First-principles data

Crystal  Symmetry  Case  Theory  Remark  Highest-frequency Γ mode without LO–TO splitting [cm^-1]
CaAg3Ga2  Cmmm  +2% biaxial strain in the (001) plane  PBEsol  without LO-TO splitting  213